Calculated properties

formula  space group  system  functional  remark  result
reactant complex of the gas-phase protolysis ScCp2Cl + CH3OH → Sc(CH3O)CpCl + CpH  -  2S+1 = 1  ωB97X-D3(BJ)  -  entropy at 298 K and 1 bar relative to the separated reactants -173.1 J/(mol K); total Hirshfeld charge on the first reactant's atoms -0.18 e
ZnTe  F-43m  Sn on Zn's site, net spin 1 μB at charge +1 and 0 μB at charge 0  DD-r²SCAN  such values missed their lab check  relaxation energy (charge +1, from the geometry of charge 0) 0.26 eV; Huang Rhys factor (charge +1, from the geometry of charge 0) 19; effective phonon energy (charge +1, along the +1/0 configuration coordinate) 13 meV; relaxation energy (charge 0, from the geometry of charge +1) 0.28 eV; Huang Rhys factor (charge 0, from the geometry of charge +1) 20; effective phonon energy (charge 0, along the +1/0 configuration coordinate) 13 meV